With HISS, we obtain for Y4Pd2Ag [R-3m] a computed bandgap energy of 0.00 eV.

Calculations on the (110) surface of Rh3Cu7 [C2/m] (3.5 Å film) with HISS yield a work function Φ of 4.55 eV.

Calculations on IrNiO4 [I41md] with PBEsol+DMFT yield a highest long-lived on-site d-electron moment in the paramagnetic (PM) phase of 0.692 μB, a maximum equal-time d-shell moment of 1.369 μB and a quasiparticle mass renormalization of 2.160.

With SevenNet-l3i5 (machine-learned potential), we obtain for Al8N4AsP3 [Cm] a compression modulus of 97 GPa.